First-principles data

BiCl3 [Pm-3m], -1% biaxial strain in the (001) plane by DFT-PBEsol -> softest optical mode frequency at q = 0 (negative if unstable) -35.10 cm-1
rock-salt lutetium monosulfide [No. 225], -3% biaxial strain in the (110) plane by DFT-PBEsol (remark: doubtful: the k-mesh, or the interpolation on it, may be too coarse) -> electronic DOS in a window of about ±0.2 eV centered on the Fermi energy 0.370 states/eV per atom, mean Fermi speed 9.876 10⁵ m/s
Cs5Mn3O6 [I-42d] by PBE+U -> mean atomic volume 24.2 A^3/atom
Ti5C2N3 [I4/mmm], +1% biaxial strain in the (110) plane by DFT-PBEsol -> calculated band gap 0.00 eV
ordered Sn$_{0.3}$Ge$_{0.7}$ [No. 8] by rev-vdW-DF2 -> calculated band gap 0.00 eV
Zn$_{4}$S$_{3}$O [No. 8], +1.2% biaxial strain in the (010) plane by DFT-PBEsol -> unit-cell parameter a 13.62 Å, cell length b 3.628 Å, lattice parameter c 6.366 Å, crystal density 4.455 g/cm^3, mean nearest-neighbour distance 2.160 Å, shortest O–X distance (X in the first shell) 2.023 Å
AgCoMo$_{3}$Nb$_{3}$ [No. 146] by DFT (r2SCAN) -> electronic DOS in a window of about ±0.2 eV centered on the Fermi energy 0.950 states/eV per atom, spin polarisation near the Fermi level 16.14 %, maximum site-projected spin moment 1.646 μ_B
ordered BaS$_{0.5}$Te$_{0.5}$ [No. 166], +0.75% biaxial strain in the (0001) plane by HSE06@PBE -> calculated lowest direct bandgap 2.728 eV
Ca2BiTaO6 [I4/m] by DFT (LDA) -> formation enthalpy -2.88 eV atom⁻¹
GaSbSe$_{3}$ [No. 160], at 8 GPa by DFT (r2SCAN) -> mean atomic volume 20.9 A^3/atom
θ-aluminium oxide [No. 12], +2% biaxial strain in the (001) plane by PET-OMAD-S+D3(BJ) (machine-learned potential) -> strain energy 8.606 meV/atom, mean in-plane stress σ$_{∥}$ (positive = tensile) 7.325 GPa
Bi$_{2}$MnSe$_{2}$Te$_{2}$ [No. 160], +1% biaxial strain in the (0001) plane by PBE+D3(BJ) -> magnetic moment 0.71 μB/atom
KCdCl3 [Pm-3m] by vdW-DF-C09 (remark: without LO-TO splitting) -> ω$_{max}$(Γ) 271 cm-1
Sn$_{4}$Ni$_{3}$Co [No. 146] by DFT-PBE -> unit-cell parameter a 7.164 Å, lattice parameter c 8.809 Å, crystal density 9.031 g/cm^3, mean nearest-neighbour distance 2.649 Å
TiAu$_{4}$S$_{4}$ [No. 121] by DFT-PBEsol (remark: doubtful) -> electronic DOS in a window of about ±0.2 eV centered on the Fermi energy 0.046 states/eV per atom
ordered In$_{0.75}$Ga$_{0.25}$Te$_{0.25}$Se$_{0.75}$ [No. 8], -1% uniaxial strain along [001] by PBE+D3(BJ) -> d$_{max}$ from Ga to its first coordination shell 2.659 Å, avg. transverse strain ε$_{T}$ 0.290 %